ErPdAs (F4̄3m), keeping the ErPdSb lattice
functional: MS-B86bl
DOS within ~0.2 eV of EF: 2.621 states/eV per atom
mean Fermi velocity ⟨vF⟩: 0.445 10⁵ m/s
spin polarization near the Fermi level: -94.35 %
largest local magnetic moment (spin contribution): 2.745 μB

Ni2CuSn4 (R-3m), +2% biaxial strain in the (0001) plane
functional: DFT (r2SCAN)
DOS within ~0.2 eV of EF: 0.332 states/eV per atom
elastic strain energy: 7.691 meV per atom
mean in-plane normal stress in the tension-positive convention: 3.407 GPa

Ca₂Al₃Ga₅ (P2)
functional: DFT-PBEsol
DOS within ~0.2 eV of EF: 0.206 states/eV per atom
total energy with respect to the C222-ordered phase: 53.75 meV per atom

La₂Mo₂C₃ (C2/m)
functional: AM05
DOS within ~0.2 eV of EF: 0.415 states/eV per atom